DFT results

Formula, System, Functional, Remark, Result
hydroxylated (-111) surface of monoclinic HfO2 with 2.3 terminal OH/nm² and 2.3 bridging OH/nm², "band of the Hf-O stretch of OH bonded to Hf (one mode per cell) at the reacting site before the step O-H* + Si(nPr)Cl3 → O-Si(nPr)Cl2* + HCl, simulation cell of 1.3 nm²", DFT (PBEsol), -, mean bond distance of the stretching bonds 2.049 Å
Q³ α-cristobalite SiO2(101) surface (4.9 SiOH nm⁻²), "band of the O-H stretch of hydrogen-bonded OH bonded to Si (2 modes per cell) at the reacting site before the step B-O-H* + HfCl4 → B-O-HfCl3* + HCl (earlier: BCl3 binds at O-H and loses Cl as HCl, then H2O replaces the grafted group's Cl with OH, releasing HCl (twice)), simulation cell of 1.6 nm²", r²SCAN+rVV10, -, mean bond distance of the stretching bonds 0.972 Å; Cartesian interatomic force constant along the bond 44.3 eV/Å²; H···O hydrogen-bond length 1.84 Å
β-phase Si3N4 (0001) surface with areal densities of 6.0 OH/nm² and 6.0 NH/nm², "band of the Si-O stretch of O bonded to Hf and Si (mixed with the Hf-O stretch of O bonded to Hf and Si; one mode per cell) at the reacting site after the step O-H* + HfCl4 → O-HfCl3* + HCl, simulation cell of 1.5 nm²", rev-vdW-DF2, the product may have lower forms, mean bond distance of the stretching bonds 1.650 Å
"α-Al2O3(0001) (hydroxylated, bridging OH: 15.3 nm⁻²)", "band of the C-C stretch of CH2 bonded to two C (mixed with the bend of CH bonded to two C and Ru; one mode per cell) at the reacting site after the step Ru(chd)(CO)3 → Ru(chd)(CO)2* + CO (chd = 1,3-cyclohexadiene), simulation cell of 1.4 nm²", r²SCAN+rVV10, the product may have lower forms, mean bond distance of the stretching bonds 1.518 Å; Cartesian interatomic force constant along the bond 17.8 eV/Å²; band composition (share of the assigned motion) 24 %